| compound | system | method | remark | net Nb deposition per ALD cycle at 100 °C [atoms/nm²] | net Si deposition per ALD cycle at 100 °C [atoms/nm²] |
|---|---|---|---|---|---|
| thermal ALD process for NbSi2 with NbI5 as the first precursor and SiH2I2 as the second reactant on Si-terminated NbSi2(10-12) | doses: 10 Pa for 2 s then 100 Pa for 10 s, with 5 s purges | a mean-field microkinetic model on optB88-vdW//rev-vdW-DF2 (worse than guessing on published processes) | this model missed its lab check; saturation is unsure, as dense layers rebuild the surface; self-limited growth | 0.29 | 0.58 |